We ran PBEsol on r2SCAN+rVV10 geometries on a free-standing (010) film of 6 cation layers cut from polar orthorhombic (Pca21) Hf0.5Zr0.5O2 (polar axis c, Hf and Zr in alternate planes, 2×1 cell, bare, doped with 2 Y for Hf and 1 O vacancy per 53 Å² cell, dopants in the outermost cation layer) (remark: not checked against measurements) and found that its solution energy (taking up bixbyite Y2O3 and giving off monoclinic HfO2) is -0.095 eV per Y and its change on doping in the vacuum-level step (face near the dopants minus far face) is -1.54 eV.